Relaxed structures from a DFT study of these cases:
- bis(ethylcyclopentadienyl)ruthenium adsorbed on a full inhibitor layer of aniline (bound by aniline → C6H6N* + H*; 2.7 per nm²) on bare amorphous Al2O3
- the reaction [C6H5N]H* + Ru(EtCp)2 → [C6H5N]Ru(EtCp)* + EtCpH (Ru(EtCp)2 = bis(ethylcyclopentadienyl)ruthenium) at a full inhibitor layer of aniline (bound by aniline → C6H6N* + H*; 2.7 per nm²) on bare amorphous Al2O3
- bis(ethylcyclopentadienyl)ruthenium adsorbed on a full inhibitor layer of aniline (bound by aniline → C6H6N* + H*; 2.7 per nm²), less one molecule per cell, on bare amorphous Al2O3
- the reaction [C6H5N]H* + Ru(EtCp)2 → [C6H5N]Ru(EtCp)* + EtCpH (Ru(EtCp)2 = bis(ethylcyclopentadienyl)ruthenium) at a full inhibitor layer of aniline (bound by aniline → C6H6N* + H*; 2.7 per nm²), less one molecule per cell, on bare amorphous Al2O3
- the reaction Ru(EtCp)2 → Ru(EtCp)* + EtCp* (Ru(EtCp)2 = bis(ethylcyclopentadienyl)ruthenium) at a full inhibitor layer of aniline (bound by aniline → C6H6N* + H*; 2.7 per nm²), less one molecule per cell, on bare amorphous Al2O3

They can include metastable forms and reference structures, such as a clean host or a free molecule. Learned potentials proposed many of the starting structures, and made any amorphous part.

A slab (Al36C32H45N3O57Ru), relaxed in r2SCAN+rVV10 with the first 52 atoms held:
174
Lattice="10.3634 0 0 -0.0736 10.699 0 0 0 30" pbc="T T F"
H 0.559 4.656 6
H 9.607 0.713 6.199
H 5.632 10.403 6.731
O 0.467 5.129 6.829
O 9.748 10.666 6.761
H 9.216 6.821 7.071
O 5.081 10.394 7.52
H 5.85 3.325 7.611
H 1.074 0.032 7.696
O 8.667 6.339 7.703
O 9.895 2.857 7.856
O 7.309 9.059 7.923
O 7.394 1.112 8.008
O 5.21 2.731 8.013
O 2.407 3.369 8.13
Al 9.449 4.684 8.081
Al 1.776 5.05 8.104
O 2.843 6.349 8.106
Al 8.641 10.293 8.097
O 1.708 0.529 8.281
Al 1.059 2.227 8.485
Al 5.694 1.061 8.626
O 7.882 4.029 8.639
O 9.609 8.793 8.656
Al 8.473 2.212 8.85
Al 5.698 9.097 8.78
Al 8.071 7.672 8.858
O 3.776 9.044 9.201
Al 3.864 3.176 9.336
O 0.419 4.942 9.326
O 9.387 0.712 9.424
Al 3.141 7.388 9.432
O 4.031 1.361 9.509
O 6.329 7.542 9.528
Al 2.936 10.63 9.5
O 5.972 10.427 9.972
Al 6.879 4.149 10.114
O 0.801 2.328 10.245
O 5.134 4.168 10.174
Al 10.305 8.272 10.16
O 1.593 7.613 10.329
O 9.011 7.104 10.36
O 7.605 2.534 10.503
O 2.728 4.054 10.619
Al 0.226 0.58 10.739
O 4.096 6.629 10.674
Al 0.954 4.024 10.781
O 1.936 10.629 10.955
O 7.274 5.504 11.122
Al 5.875 6.843 11.183
O 9.971 9.604 11.252
Al 4.009 4.947 11.604
Al 5.823 10.161 11.669
Al 8.93 6.037 11.767
O 10.197 4.688 11.938
Al 8.045 1.731 12.055
Al 1.793 7.196 12.064
O 9.779 1.345 12.192
O 6.254 8.43 12.156
O 7.092 0.379 12.443
O 0.061 7.367 12.532
O 2.446 5.643 12.619
O 5.203 5.935 12.628
O 4.328 10.526 12.621
O 4.555 3.461 12.717
Al 2.464 10.367 12.693
Al 9.982 9.066 12.932
O 2.596 8.466 12.98
O 2.217 1.448 13.347
O 7.593 2.762 13.533
O 8.592 5.645 13.525
O 0.827 10.169 13.58
Al 0.394 1.259 13.712
Al 10.063 4.646 13.726
Al 3.448 2.578 13.813
Al 6.942 8.623 13.785
Al 5.913 3.24 13.871
O 8.602 9.116 14.013
O 10.283 3.002 14.224
Al 5.193 6.135 14.32
Al 4.913 0.055 14.365
Al 2.459 5.363 14.357
O 4.941 1.824 14.577
O 6.545 7.18 14.718
Al 2.845 8.336 14.738
O 2.964 3.843 14.843
O 0.773 5.61 14.802
O 6.364 9.987 14.793
O 9.463 0.864 14.943
O 6.121 4.713 14.887
O 3.577 6.68 14.924
Al 8.682 2.519 15.008
Al 7.701 5.762 15.045
O 3.56 9.836 15.101
Al 8.06 10.474 15.372
O 1.263 8.053 15.724
O 8.592 4.253 15.766
H 0.854 8.924 15.826
O 8.819 6.9 15.992
Al 0.184 6.586 16.14
N 7.471 1.573 16.237
H 6.473 1.752 16.152
H 8.485 7.862 16.282
H 1.979 4.059 16.649
H 9.147 4.426 16.558
H 7.059 9.1 16.84
N 8.071 9.248 16.842
H 2.71 0.089 17.16
H 9.941 1.369 17.296
H 5.401 5.812 17.362
H 2.994 6.903 17.36
H 6.191 7.374 17.401
C 7.86 1.885 17.576
H 5.341 0.182 17.653
C 1.99 4.121 17.729
N 0.1 5.627 17.694
H 3.759 2.944 17.859
C 9.192 1.746 17.986
C 5.793 6.583 18.04
H 0.224 9.153 17.96
C 3.158 0.117 18.142
H 5.905 2.534 18.18
H 7.624 5.438 18.249
C 8.433 9.269 18.209
H 9.766 6.021 18.319
C 4.561 0.166 18.4
C 3.002 3.478 18.422
C 1.01 4.844 18.409
C 3.282 7.1 18.379
C 6.931 2.381 18.492
C 9.752 9.167 18.658
C 6.905 5.966 18.88
C 4.625 7.062 18.853
H 6.388 9.348 18.854
C 7.423 9.314 19.176
C 9.566 2.063 19.285
Ru 3.665 9.055 19.311
C 2.487 0.133 19.398
H 1.34 7.345 19.43
H 1.42 0.127 19.538
H 7.441 6.72 19.459
C 2.412 7.314 19.481
H 0.242 1.974 19.572
H 6.492 5.232 19.571
C 4.746 0.219 19.819
C 7.306 2.662 19.798
C 3.036 3.507 19.811
C 0.992 4.792 19.805
C 10.026 9.114 20.024
C 8.624 2.507 20.205
H 5.693 0.288 20.33
H 3.835 3.012 20.348
H 0.212 5.319 20.348
C 4.578 7.291 20.263
H 0.691 9.042 20.348
C 3.461 0.175 20.447
H 6.557 3.018 20.496
C 2.006 4.144 20.495
C 7.702 9.273 20.53
C 3.212 7.429 20.655
H 5.432 7.308 20.923
C 9.015 9.168 20.969
H 8.921 2.741 21.22
H 6.882 9.313 21.238
H 2.004 4.166 21.578
H 2.851 7.585 21.662
C 3.196 0.119 21.923
H 9.249 9.133 22.026
H 2.224 10.216 22.091
H 2.164 2.007 22.18
H 3.947 10.276 22.398
H 3.9 2.104 22.477
C 3.017 1.475 22.602
H 2.845 1.345 23.672

A slab (Al36C18H27N3O57), relaxed in r2SCAN+rVV10 with the first 52 atoms held:
141
Lattice="10.3634 0 0 -0.0736 10.699 0 0 0 30" pbc="T T F"
H 0.559 4.656 6
H 9.607 0.713 6.199
H 5.632 10.403 6.731
O 0.467 5.129 6.829
O 9.748 10.666 6.761
H 9.216 6.821 7.071
O 5.081 10.394 7.52
H 5.85 3.325 7.611
H 1.074 0.032 7.696
O 8.667 6.339 7.703
O 9.895 2.857 7.856
O 7.309 9.059 7.923
O 7.394 1.112 8.008
O 5.21 2.731 8.013
O 2.407 3.369 8.13
Al 9.449 4.684 8.081
Al 1.776 5.05 8.104
O 2.843 6.349 8.106
Al 8.641 10.293 8.097
O 1.708 0.529 8.281
Al 1.059 2.227 8.485
Al 5.694 1.061 8.626
O 7.882 4.029 8.639
O 9.609 8.793 8.656
Al 8.473 2.212 8.85
Al 5.698 9.097 8.78
Al 8.071 7.672 8.858
O 3.776 9.044 9.201
Al 3.864 3.176 9.336
O 0.419 4.942 9.326
O 9.387 0.712 9.424
Al 3.141 7.388 9.432
O 4.031 1.361 9.509
O 6.329 7.542 9.528
Al 2.936 10.63 9.5
O 5.972 10.427 9.972
Al 6.879 4.149 10.114
O 0.801 2.328 10.245
O 5.134 4.168 10.174
Al 10.305 8.272 10.16
O 1.593 7.613 10.329
O 9.011 7.104 10.36
O 7.605 2.534 10.503
O 2.728 4.054 10.619
Al 0.226 0.58 10.739
O 4.096 6.629 10.674
Al 0.954 4.024 10.781
O 1.936 10.629 10.955
O 7.274 5.504 11.122
Al 5.875 6.843 11.183
O 9.971 9.604 11.252
Al 4.009 4.947 11.604
Al 5.818 10.16 11.673
Al 8.931 6.038 11.769
O 10.207 4.705 11.929
Al 8.035 1.731 12.05
Al 1.799 7.189 12.069
O 9.77 1.365 12.173
O 6.247 8.426 12.162
O 7.086 0.379 12.45
O 0.063 7.363 12.533
O 2.454 5.637 12.647
O 5.217 5.935 12.624
O 4.323 10.523 12.63
Al 2.456 10.385 12.689
O 4.513 3.484 12.753
Al 9.997 9.066 12.934
O 2.593 8.474 12.976
O 2.207 1.476 13.349
O 7.565 2.774 13.509
O 8.61 5.622 13.544
O 0.823 10.201 13.551
Al 0.382 1.284 13.689
Al 10.116 4.675 13.712
Al 6.942 8.604 13.787
Al 3.421 2.599 13.871
Al 5.892 3.242 13.871
O 8.601 9.101 13.991
O 10.257 3.03 14.217
Al 5.209 6.137 14.314
Al 4.912 0.046 14.371
Al 2.476 5.361 14.4
O 4.93 1.819 14.579
O 6.578 7.16 14.736
Al 2.859 8.341 14.727
O 0.783 5.641 14.805
O 6.361 9.958 14.798
O 9.427 0.89 14.881
O 2.934 3.839 14.934
O 6.112 4.711 14.889
O 3.611 6.684 14.923
Al 8.65 2.527 14.978
Al 7.709 5.733 15.048
O 3.576 9.83 15.134
Al 8.057 10.468 15.312
O 1.346 8.049 15.725
O 8.544 4.229 15.813
H 6.418 1.691 16.016
O 8.866 6.833 16.055
N 7.416 1.581 16.171
Al 0.272 6.639 16.163
H 8.567 7.782 16.257
H 1.169 8.819 16.315
H 0.351 10.593 16.434
H 8.673 4.208 16.772
N 8.349 9.416 16.846
H 7.486 9.225 17.347
H 9.747 2.179 17.382
C 0.265 10.107 17.401
C 7.649 1.679 17.566
N 0.787 6.037 17.784
C 9.401 9.515 17.76
H 1.792 5.971 17.904
H 2.257 10.618 17.985
H 5.632 1.181 18.108
C 8.916 2.002 18.063
H 8.506 6.007 18.247
C 1.328 10.153 18.3
C 6.622 1.424 18.481
C 0.149 5.665 18.954
C 9.112 5.681 19.084
C 9.287 8.995 19.056
C 9.154 2.051 19.43
H 8.351 8.541 19.364
C 1.203 9.61 19.572
C 6.865 1.474 19.847
H 10.143 2.312 19.789
C -0.011 9.038 19.941
H 1.978 5.249 20.007
C 0.895 5.278 20.081
C 8.132 1.782 20.33
C 8.502 5.36 20.287
H 2.033 9.637 20.267
H 7.42 5.388 20.352
H 6.055 1.27 20.538
H 10.234 8.603 20.927
C 0.276 4.96 21.279
H 8.319 1.826 21.395
C 9.254 5.004 21.4
H 0.886 4.678 22.13
H 8.772 4.759 22.338

A slab (Al36C32H45N3O57Ru), relaxed in r2SCAN+rVV10 with the first 52 atoms held:
174
Lattice="10.3634 0 0 -0.0736 10.699 0 0 0 30" pbc="T T F"
H 0.559 4.656 6
H 9.607 0.713 6.199
H 5.632 10.403 6.731
O 0.467 5.129 6.829
O 9.748 10.666 6.761
H 9.216 6.821 7.071
O 5.081 10.394 7.52
H 5.85 3.325 7.611
H 1.074 0.032 7.696
O 8.667 6.339 7.703
O 9.895 2.857 7.856
O 7.309 9.059 7.923
O 7.394 1.112 8.008
O 5.21 2.731 8.013
O 2.407 3.369 8.13
Al 9.449 4.684 8.081
Al 1.776 5.05 8.104
O 2.843 6.349 8.106
Al 8.641 10.293 8.097
O 1.708 0.529 8.281
Al 1.059 2.227 8.485
Al 5.694 1.061 8.626
O 7.882 4.029 8.639
O 9.609 8.793 8.656
Al 8.473 2.212 8.85
Al 5.698 9.097 8.78
Al 8.071 7.672 8.858
O 3.776 9.044 9.201
Al 3.864 3.176 9.336
O 0.419 4.942 9.326
O 9.387 0.712 9.424
Al 3.141 7.388 9.432
O 4.031 1.361 9.509
O 6.329 7.542 9.528
Al 2.936 10.63 9.5
O 5.972 10.427 9.972
Al 6.879 4.149 10.114
O 0.801 2.328 10.245
O 5.134 4.168 10.174
Al 10.305 8.272 10.16
O 1.593 7.613 10.329
O 9.011 7.104 10.36
O 7.605 2.534 10.503
O 2.728 4.054 10.619
Al 0.226 0.58 10.739
O 4.096 6.629 10.674
Al 0.954 4.024 10.781
O 1.936 10.629 10.955
O 7.274 5.504 11.122
Al 5.875 6.843 11.183
O 9.971 9.604 11.252
Al 4.009 4.947 11.604
Al 5.808 10.164 11.672
Al 8.938 6.028 11.773
O 10.232 4.71 11.947
Al 8.03 1.737 12.056
Al 1.788 7.195 12.071
O 9.765 1.372 12.169
O 6.232 8.427 12.159
O 7.068 0.391 12.454
O 0.055 7.358 12.541
O 2.441 5.652 12.649
O 5.217 5.93 12.626
O 4.305 10.515 12.627
O 4.556 3.458 12.688
Al 2.436 10.377 12.692
Al 9.988 9.064 12.936
O 2.56 8.478 12.997
O 2.19 1.471 13.314
O 7.568 2.78 13.516
O 8.625 5.599 13.543
O 0.804 10.204 13.568
Al 0.366 1.297 13.688
Al 10.158 4.703 13.743
Al 3.437 2.58 13.766
Al 6.927 8.601 13.78
Al 5.898 3.255 13.855
O 8.577 9.117 13.966
O 10.258 3.047 14.245
Al 5.222 6.142 14.316
Al 4.888 0.037 14.367
Al 2.488 5.391 14.402
O 4.92 1.817 14.548
O 6.597 7.158 14.739
O 2.965 3.841 14.799
Al 2.819 8.346 14.754
O 6.335 9.946 14.793
O 9.394 0.908 14.857
O 6.109 4.711 14.895
O 0.82 5.604 14.922
O 3.626 6.706 14.903
Al 8.64 2.545 14.999
Al 7.747 5.753 15.051
O 3.544 9.841 15.141
Al 8.043 10.468 15.279
H 6.397 1.64 15.81
O 8.531 4.239 15.848
O 1.368 8.001 15.844
O 8.972 6.842 15.963
N 7.359 1.58 16.136
H 8.704 7.79 16.159
H 0.427 10.484 16.236
Al 0.349 6.533 16.387
H 1.178 8.787 16.4
H 1.324 3.382 16.626
H 3.986 3.497 16.672
H 8.522 4.237 16.815
N 8.399 9.454 16.82
H 3.39 7.535 17.108
H 7.547 9.232 17.329
C 0.263 10.331 17.298
C 7.287 1.607 17.549
C 1.936 3.336 17.514
C 3.351 3.384 17.533
H 5.446 0.495 17.615
C 9.385 9.828 17.736
H 2.247 0.43 17.833
H 9.158 2.637 17.853
H 5.181 5.84 18.037
H 8.373 6.999 17.995
N 0.566 6 18.115
C 3.358 7.139 18.107
C 1.305 0.045 18.208
C 6.214 0.989 18.205
C 8.273 2.219 18.328
C 4.351 6.263 18.589
Ru 2.543 5.114 18.68
C 1.486 3.177 18.875
C 3.764 3.293 18.891
C 8.623 6.479 18.904
C 9.936 5.946 19.072
H 1.629 8.044 19.072
C 9.172 9.737 19.118
H 0.462 3.109 19.201
H 4.786 3.317 19.24
C 2.679 7.826 19.265
H 3.17 8.777 19.543
H 8.224 9.359 19.483
C 6.126 1.004 19.589
C 0.989 10.672 19.571
C 8.164 2.261 19.712
C 2.613 3.126 19.729
H 6.691 6.886 19.699
C 7.656 6.427 19.895
C 4.032 6.006 19.959
C 10.134 10.167 20.015
H 5.286 0.515 20.072
H 1.819 0.288 20.279
H 8.918 2.779 20.291
C 2.872 6.74 20.303
C 7.09 1.657 20.352
C 10.147 5.376 20.353
H 0.775 5.008 20.564
H 4.594 5.361 20.622
C 7.903 5.842 21.131
H 9.926 10.105 21.077
C 2.707 2.825 21.195
H 3.256 1.877 21.273
C 9.176 5.326 21.34
H 7.011 1.687 21.432
H 0.697 2.042 21.443
H 0.445 7.685 21.365
H 3.356 3.564 21.676
C 2.405 6.831 21.733
H 1.694 8.872 21.743
H 7.148 5.815 21.907
C 1.396 2.703 21.959
C 1.324 7.873 21.98
H 0.911 3.667 22.087
H 2.065 5.85 22.083
H 9.428 4.886 22.301
H 3.277 7.074 22.356
H 1.579 2.289 22.952
H 1.014 7.867 23.027

A slab (Al36C25H35N3O57Ru), relaxed in r2SCAN+rVV10 with the first 52 atoms held:
157
Lattice="10.3634 0 0 -0.0736 10.699 0 0 0 30" pbc="T T F"
H 0.559 4.656 6
H 9.607 0.713 6.199
H 5.632 10.403 6.731
O 0.467 5.129 6.829
O 9.748 10.666 6.761
H 9.216 6.821 7.071
O 5.081 10.394 7.52
H 5.85 3.325 7.611
H 1.074 0.032 7.696
O 8.667 6.339 7.703
O 9.895 2.857 7.856
O 7.309 9.059 7.923
O 7.394 1.112 8.008
O 5.21 2.731 8.013
O 2.407 3.369 8.13
Al 9.449 4.684 8.081
Al 1.776 5.05 8.104
O 2.843 6.349 8.106
Al 8.641 10.293 8.097
O 1.708 0.529 8.281
Al 1.059 2.227 8.485
Al 5.694 1.061 8.626
O 7.882 4.029 8.639
O 9.609 8.793 8.656
Al 8.473 2.212 8.85
Al 5.698 9.097 8.78
Al 8.071 7.672 8.858
O 3.776 9.044 9.201
Al 3.864 3.176 9.336
O 0.419 4.942 9.326
O 9.387 0.712 9.424
Al 3.141 7.388 9.432
O 4.031 1.361 9.509
O 6.329 7.542 9.528
Al 2.936 10.63 9.5
O 5.972 10.427 9.972
Al 6.879 4.149 10.114
O 0.801 2.328 10.245
O 5.134 4.168 10.174
Al 10.305 8.272 10.16
O 1.593 7.613 10.329
O 9.011 7.104 10.36
O 7.605 2.534 10.503
O 2.728 4.054 10.619
Al 0.226 0.58 10.739
O 4.096 6.629 10.674
Al 0.954 4.024 10.781
O 1.936 10.629 10.955
O 7.274 5.504 11.122
Al 5.875 6.843 11.183
O 9.971 9.604 11.252
Al 4.009 4.947 11.604
Al 5.819 10.156 11.672
Al 8.93 6.039 11.773
O 10.206 4.708 11.924
Al 8.034 1.73 12.047
Al 1.797 7.181 12.071
O 9.768 1.363 12.177
O 6.251 8.423 12.165
O 7.085 0.378 12.451
O 0.059 7.361 12.529
O 5.227 5.931 12.619
O 4.32 10.516 12.624
O 4.51 3.487 12.749
O 2.456 5.631 12.655
Al 2.45 10.385 12.685
Al 10.001 9.065 12.936
O 2.581 8.479 12.969
O 2.205 1.478 13.345
O 7.564 2.777 13.499
O 8.619 5.619 13.557
O 0.82 10.207 13.553
Al 0.38 1.287 13.694
Al 10.135 4.686 13.706
Al 6.951 8.601 13.789
Al 3.417 2.601 13.863
Al 5.893 3.25 13.86
O 8.606 9.107 13.998
O 10.253 3.038 14.213
Al 5.226 6.146 14.306
Al 4.908 0.039 14.361
Al 2.488 5.364 14.423
O 4.926 1.815 14.562
O 6.604 7.156 14.744
Al 2.851 8.342 14.72
O 0.789 5.66 14.793
O 6.356 9.952 14.792
O 9.43 0.896 14.902
O 2.934 3.831 14.941
O 6.117 4.711 14.889
O 3.625 6.7 14.887
Al 8.647 2.53 14.971
Al 7.733 5.73 15.07
O 3.576 9.828 15.137
Al 8.052 10.47 15.314
O 1.32 8.099 15.706
H 6.382 1.67 15.824
O 8.539 4.205 15.834
N 7.352 1.588 16.114
O 8.908 6.788 16.118
Al 0.344 6.636 16.197
H 8.601 7.726 16.309
H 1.166 8.865 16.295
H 0.334 10.568 16.513
H 8.588 4.159 16.798
N 8.31 9.432 16.863
H 5.407 5.637 17.058
H 4.277 8.137 17.091
H 7.428 9.196 17.31
C 7.368 1.791 17.509
C 0.181 10.168 17.511
H 9.512 2.003 17.648
H 5.235 1.624 17.724
N 1.062 5.998 17.691
C 9.294 9.598 17.831
C 4.981 6.151 17.909
C 4.337 7.435 17.911
H 2.128 3.645 18.067
H 2.178 0.096 18.202
C 6.176 1.776 18.246
C 8.569 2.014 18.19
Ru 2.931 5.909 18.458
C 1.159 10.341 18.485
C 0.812 5.22 18.784
C 1.672 4.08 18.959
C 4.96 5.617 19.232
C 3.835 7.636 19.236
C 9.086 9.196 19.16
H 8.128 8.76 19.432
H 5.363 4.658 19.522
C 6.194 1.961 19.621
C 8.582 2.188 19.567
H 3.27 8.492 19.576
H 9.67 6.439 19.738
C 0.929 9.953 19.799
C 10.32 5.581 19.866
H 9.528 2.34 20.069
C 4.226 6.513 20.06
C 10.065 9.379 20.123
H 5.26 1.949 20.172
C 1.703 3.402 20.194
C 7.396 2.164 20.292
H 2.349 2.538 20.306
H 1.684 10.098 20.561
C 0.005 4.886 21.049
H 9.867 9.07 21.143
C 0.898 3.81 21.233
H 7.41 2.303 21.367
C 3.929 6.363 21.519
H 3.86 4.203 21.585
H 2.855 6.512 21.68
H 9.719 5.181 21.866
H 5.441 4.88 21.992
C 4.363 5.024 22.097
H 4.432 7.175 22.06
H 0.928 3.29 22.183
H 4.116 4.96 23.158

A slab (Al36C26H38N2O57Ru), relaxed in r2SCAN+rVV10 with the first 52 atoms held:
160
Lattice="10.3634 0 0 -0.0736 10.699 0 0 0 30" pbc="T T F"
H 0.559 4.656 6
H 9.607 0.713 6.199
H 5.632 10.403 6.731
O 0.467 5.129 6.829
O 9.748 10.666 6.761
H 9.216 6.821 7.071
O 5.081 10.394 7.52
H 5.85 3.325 7.611
H 1.074 0.032 7.696
O 8.667 6.339 7.703
O 9.895 2.857 7.856
O 7.309 9.059 7.923
O 7.394 1.112 8.008
O 5.21 2.731 8.013
O 2.407 3.369 8.13
Al 9.449 4.684 8.081
Al 1.776 5.05 8.104
O 2.843 6.349 8.106
Al 8.641 10.293 8.097
O 1.708 0.529 8.281
Al 1.059 2.227 8.485
Al 5.694 1.061 8.626
O 7.882 4.029 8.639
O 9.609 8.793 8.656
Al 8.473 2.212 8.85
Al 5.698 9.097 8.78
Al 8.071 7.672 8.858
O 3.776 9.044 9.201
Al 3.864 3.176 9.336
O 0.419 4.942 9.326
O 9.387 0.712 9.424
Al 3.141 7.388 9.432
O 4.031 1.361 9.509
O 6.329 7.542 9.528
Al 2.936 10.63 9.5
O 5.972 10.427 9.972
Al 6.879 4.149 10.114
O 0.801 2.328 10.245
O 5.134 4.168 10.174
Al 10.305 8.272 10.16
O 1.593 7.613 10.329
O 9.011 7.104 10.36
O 7.605 2.534 10.503
O 2.728 4.054 10.619
Al 0.226 0.58 10.739
O 4.096 6.629 10.674
Al 0.954 4.024 10.781
O 1.936 10.629 10.955
O 7.274 5.504 11.122
Al 5.875 6.843 11.183
O 9.971 9.604 11.252
Al 4.009 4.947 11.604
Al 8.891 5.983 11.728
Al 5.877 10.137 11.675
O 10.124 4.629 11.919
Al 8.057 1.706 12.041
Al 1.935 7.24 12.067
O 9.792 1.376 12.174
O 6.292 8.409 12.176
O 7.237 0.268 12.408
O 2.474 5.658 12.638
O 5.231 5.925 12.609
O 4.411 10.605 12.61
O 4.514 3.475 12.737
O 0.202 7.394 12.678
Al 2.53 10.436 12.682
O 2.711 8.569 12.888
Al 10.068 9.138 12.908
O 2.225 1.512 13.348
O 7.56 2.754 13.503
O 8.631 5.742 13.534
O 0.863 10.259 13.508
Al 0.381 1.252 13.71
Al 9.997 4.52 13.708
Al 7.035 8.582 13.804
Al 3.417 2.64 13.89
Al 5.882 3.255 13.853
O 8.789 8.64 13.992
O 10.238 2.911 14.279
Al 5.137 6.171 14.301
Al 4.955 0.063 14.367
Al 2.364 5.437 14.435
O 4.952 1.846 14.599
O 0.627 5.565 14.676
O 6.518 7.174 14.744
Al 10.141 7.182 14.654
Al 2.732 8.41 14.714
O 6.466 9.991 14.775
O 9.296 0.77 14.854
O 2.907 3.907 14.905
O 6.085 4.723 14.86
O 3.558 6.733 14.89
Al 8.609 2.451 14.994
Al 7.632 5.74 15.053
O 3.599 9.86 15.075
O 1.125 8.086 15.225
Al 7.931 10.576 15.649
O 8.542 4.209 15.673
O 8.881 6.769 15.945
H 6.4 1.795 16.181
N 7.399 1.637 16.319
H 9.192 4.436 16.35
H 8.597 7.622 16.369
H 0.371 10.177 16.58
H 4.563 4.349 16.955
N 8.24 9.351 16.994
H 1.146 6.433 17.079
H 2.51 2.69 17.286
H 3.941 7.421 17.29
H 9.789 2.298 17.384
H 7.372 9.055 17.436
H 2.83 8.754 17.503
H 6.931 4.969 17.574
C 0.126 10.044 17.628
C 7.696 1.844 17.708
H 5.908 6.412 17.74
C 4.22 3.978 17.909
C 3.409 8.002 18.049
C 9.222 9.566 17.984
C 8.987 2.188 18.112
C 3.122 3.081 18.085
C 1.369 6.397 18.134
H 2.106 0.025 18.31
C 6.613 5.758 18.263
H 5.698 1.402 18.37
H 5.067 9.352 18.362
H 7.493 6.345 18.536
C 1.067 10.326 18.606
C 6.71 1.65 18.675
C 2.44 7.107 18.762
H 10.115 5.094 18.978
C 4.407 8.71 18.952
Ru 2.687 4.956 19.133
C 0.627 5.708 19.136
C 4.769 4.286 19.194
C 8.955 9.319 19.335
C 9.288 2.335 19.46
C 2.99 2.817 19.482
C 5.981 5.119 19.493
H 5.027 7.999 19.504
H 7.976 8.946 19.623
H 10.297 2.605 19.749
H 3.896 9.344 19.681
H 2.263 2.163 19.941
C 0.791 10.095 19.949
C 7.019 1.788 20.021
H 6.729 4.476 19.971
C 3.998 3.565 20.165
H 5.725 5.887 20.228
C 2.353 6.845 20.165
C 9.915 9.575 20.303
C 8.305 2.134 20.42
C 1.239 5.98 20.397
H 1.534 10.306 20.709
H 6.24 1.634 20.757
H 3.013 7.237 20.924
H 4.164 3.582 21.233
H 9.686 9.376 21.344
H 0.912 5.609 21.357
H 8.541 2.239 21.472
